First-principles data

According to hybrid DFT (HSE06), L12 CrNi3 has a calculated energy band gap of 0.00 eV.